Calculated properties

- SrMg (space group #221), r²SCAN geometry: LAK product ρλ of resistivity and mean free path (constant mean free path) 13.9 ×10⁻¹⁶ Ω m²
- HfTe3 (space group P21/m), r2SCAN structure, axes b < a < c: DFT (PBEsol) (remark: without dispersion, so weakly bound layers or chains may lie too far apart) product ρλ of resistivity and mean free path (constant mean free path, from the conductivity's mean over directions) 31.0 ×10⁻¹⁶ Ω m²
- LuRh3B2 (space group P6/mmm): HSE06 hybrid DFT (remark: not checked against measurements) product ρλ of resistivity and mean free path (constant mean free path, along a) 31.1 ×10⁻¹⁶ Ω m², product ρλ of resistivity and mean free path (constant mean free path, along c) 5.69 ×10⁻¹⁶ Ω m², product ρλ of resistivity and mean free path (constant mean free path, averaged over directions) 12.5 ×10⁻¹⁶ Ω m²
- low-temperature covellite (CuS), r2SCAN-relaxed structure, a < b < c: HSE06 hybrid DFT product ρλ of resistivity and mean free path (constant mean free path, along a) 15.5 ×10⁻¹⁶ Ω m², product ρλ of resistivity and mean free path (constant mean free path, along b) 15.7 ×10⁻¹⁶ Ω m², product ρλ of resistivity and mean free path (constant mean free path, along c) 125 ×10⁻¹⁶ Ω m², product ρλ of resistivity and mean free path (constant mean free path, from the conductivity's mean over directions) 22.0 ×10⁻¹⁶ Ω m²